Calculated properties

anatase TiO2 with 1 Ce for Ti in 16 formula units, stress-free, space group C2, the ideal anatase cell's axes a ≤ b
functional: r2SCAN+rVV10
remark: not checked against measurements; the cell is polar, so this may be a frozen ferroelectric's response; includes local shifts around the defects
ionic polarization from formal charges: 1.2 μC/cm²

rutile TiO2, (100) film strained 25% of the way to the lattice of IrO2, space group P42/mnm, the ideal rutile cell's axes
functional: DFT (LDA)
remark: not checked against measurements; functionals disagree on whether it's polar; undoped rutile TiO2 comes out much too soft
ionic polarization from formal charges: 0.0 μC/cm²